Within r2SCAN, Ge2O3 (P21/c) is found to have an average distance from the Ge site to its 6 nearest neighbors of 2.176 Å.
Within r2SCAN, ordered GeS$_{0.25}$Se$_{0.5}$Te$_{0.25}$ (P2/m) is found to have an average distance from the Ge site to its 6 nearest neighbors of 2.833 Å.
Within r2SCAN, Rb$_2$Li$_2$GeO$_4$ (C2/m) is found to have an average distance from the Ge site to its 6 nearest neighbors of 2.003 Å.
Cd$_2$GeO$_4$ (C2/m) was studied in HSE06, where its average distance from the Ge site to its 6 nearest neighbors equals 1.943 Å.
Within r2SCAN+rVV10, Ge$_3$S$_4$Te$_2$ (P3m1) (at the lattice parameters of Sn$_3$S$_4$Te$_2$) (remark: doubtful: two programs disagree under rVV10) is found to have an average distance from the Ge site to its 6 nearest neighbors of 2.635 Å.
Within HSE06, CsRbThGeS4 (P2/m) is found to have an average distance from the Ge site to its 6 nearest neighbors of 2.828 Å.
MgLa2GeO6 (C2/m) was studied in r2SCAN, where its average distance from the Ge site to its 6 nearest neighbors equals 1.895 Å.
ordered GeS$_{0.8}$Se$_{0.2}$ (C2/m) was studied in PBEsol, where its average distance from the Ge site to its 6 nearest neighbors equals 2.693 Å.